| crystal | method | remark | d(ad–Rh), shortest, most stable site [Å] | adsorption height at the most stable site, measured from the clean surface's topmost atom [Å] | net atomic charge from Bader analysis at the most stable site [e] | unsigned Hirshfeld spin moment of the adatom in its ground-state adsorption site [μ_B] |
|---|---|---|---|---|---|---|
| isolated Bi adatom on Rh(100) | r2SCAN+rVV10 | the program warned about an electronic state | 2.72 | 1.95 | 0.42 | 0.00 |